Computed values

A F–Nb defect pair (FO–NbHf) in monoclinic hafnia (S = 1/2 center of charge -1 and roughly C1 symmetry, on the O site coordinated by 3 Hf at 2.08 Å on average) was studied in DD-PBE0 on HSE06 geometries (remark: this charge is never the stable one), where its total spin-up minus spin-down population of the F atoms equals 0.02 electrons, its total spin-up minus spin-down population of the Hf atoms equals -0.11 electrons, its total spin-up minus spin-down population of the Nb atoms equals 0.95 electrons and its total spin-up minus spin-down population of the O atoms equals 0.14 electrons.